formula; space group; case; functional; remark; result
Nb4N3; I4/mmm; Mg_i defect; r2SCAN; not checked against measurements; solution energy (against bulk Mg) 6.81 eV
Ti2AlN; P63/mmc; Ta on Ti's site; optB86b-vdW on r²SCAN geometries; not checked against measurements; solution energy (against bulk Ta and bulk Ti) 0.91 eV
MoSi2 (moly disilicide); I4/mmm; Ca_Si defect; RPBE on r²SCAN geometries; "not checked against measurements; may not be converged with the cell's size"; solution energy (against bulk Ca and bulk Si) 3.57 eV
amorphous Zr2Al2O7; -; one N2 molecule, at one cell's lowest site, centred 1.86 Å from the nearest atom of the undisturbed glass, closest contact N to O 2.28 Å; r²SCAN on r²SCAN+rVV10 geometries; "not checked against measurements; a learned potential made the glass; for the intact gas, which may also react with the glass"; solution energy (from the free gas, negative if bound) 2.96 eV